DFT results

Compound	Space group	System	Method	Computed bandgap [eV]
In2Ga2AlN5	R3m	-	HSE06	1.6
As2OSeS	P1, no. 1	-2.4% biaxial strain in the (010) plane, other dimensions held	HSE06+D3(BJ)	1.1